Formula	Space group	Case	Functional	Distance from the Cd atom to its nearest neighbour, N (charge -1) [Å]	Displacement of the Cd atom from the lattice site (charge -1) [Å]	Distance from the Cd atom to its nearest neighbour, N (charge -2) [Å]	Displacement of the Cd atom from the lattice site (charge -2) [Å]
beta-Si3N4	P63/m	Cd on Si's site	r²SCAN	2.05	0.14	2.07	0.11